r2SCAN run on BiAg2TeO6 (R-3) finished: mean Bader basin volume (Ag) = 17.2 Å³, mean Bader basin volume (Bi) = 15.6 Å³, mean Bader basin volume (Te) = 8.7 Å³, mean Bader basin volume (O) = 12.4 Å³
r2SCAN run on Ga2Cu2ZrHf (P-6m2) finished: mean Bader basin volume (Hf) = 15.1 Å³, mean Bader basin volume (Zr) = 14.2 Å³, mean Bader basin volume (Cu) = 16.1 Å³, mean Bader basin volume (Ga) = 18.0 Å³